## Sc2WB3 (Cmcm), (100) surface
r²SCAN results
work function Φ: 3.61 eV

## Zr3Sb (zirconium antimonide) (#86), (101) surface
r²SCAN results
work function Φ: 3.73 eV

## BaNiAs2 (barium nickel arsenide) (#63), (010) surface, NM calculation
r²SCAN results
work function Φ: 3.90 eV

## intermetallic Ni4IrPd3(201) surface (#123)
r²SCAN results
work function Φ: 4.85 eV

## Ti2W2B4C3(0001) surface (#166)
r²SCAN results
work function Φ: 5.10 eV

## VRe2N2 (vanadium rhenium nitride) (#194), (10-12) surface
r²SCAN results
work function Φ: 4.74 eV

## Pt3Ag2Au4 (P-3m1), (01-13) surface
r²SCAN+rVV10 results
work function Φ: 5.23 eV

## HoErOs4 (P63mc), (10-10) surface
r²SCAN+rVV10 results
work function Φ: 3.36 eV

## intermetallic MgFeIr(001) surface (#129)
r²SCAN results
work function Φ: 3.10 eV

## Ru2RhGe3 (ruthenium rhodium germanide) (#19), (210) surface
r²SCAN results
work function Φ: 4.90 eV

## ordered IrTe1.5Se1.5(102) surface (#4)
r²SCAN+rVV10 results
work function Φ: 5.03 eV

## intermetallic Sc3Zr2Bi3(10-12) surface (#193)
r²SCAN+rVV10 results
work function Φ: 3.70 eV

## intermetallic Sr5Bi3(11-22) surface (#193)
r²SCAN+rVV10 results
work function Φ: 2.93 eV

## Zr3V2Si3C(11-20) surface (#193)
PBEsol results
work function Φ: 4.28 eV

## Hf2WSi2 (P4/mbm), (301) surface
r²SCAN results
work function Φ: 4.26 eV

## La3CSb(210) surface (#221)
r²SCAN+rVV10 results
work function Φ: 2.62 eV

## ZrVB4 (zirconium vanadium boride) (#55), (211) surface
r²SCAN results
work function Φ: 4.39 eV

## Os4ZnAl6Si (osmium zinc aluminum silicide) (#3), (001) surface
r²SCAN results
work function Φ: 4.49 eV

## CaTbFeCoSi4(100) surface (#11)
r²SCAN results
work function Φ: 2.60 eV

## intermetallic Mg5RhPd5Bi(001) surface (#129)
r²SCAN results
work function Φ: 4.07 eV

## HfFeCo (Imma), (301) surface
r²SCAN results
work function Φ: 3.89 eV

## Tc3Ni (P63/mmc), (0001) surface, no spin
r²SCAN results
work function Φ: 5.16 eV

## ordered Ta0.5Nb0.5Re(110) surface (#225)
r²SCAN results
work function Φ: 4.72 eV

## Ni2In2Ga (P-3m1), (01-11) surface, no spin
r²SCAN results
work function Φ: 4.28 eV

## half-Heusler ScAuPb(100) surface
r²SCAN results
work function Φ: 3.82 eV

## intermetallic Zr2IrAl3(01-15) surface (#166)
r²SCAN results
work function Φ: 3.98 eV

## Ba2ScRuAsO3(001) surface (#129)
r²SCAN+rVV10 results
work function Φ: 1.89 eV

## TaNi4Be (P4/nmm), (113) surface, no spin
r²SCAN results
work function Φ: 5.01 eV

## intermetallic Ta5Ga2Sn(100) surface (#69)
r²SCAN results
work function Φ: 4.45 eV

## Ti3O (P6/mmm), (20-21) surface
r²SCAN results
work function Φ: 3.42 eV

## W2O5 (tungsten pentoxide) (#15), (100) surface
r²SCAN results
work function Φ: 5.76 eV

## RbIrGa4Ge2 (P4/mmm), (001) surface
r²SCAN results
work function Φ: 2.14 eV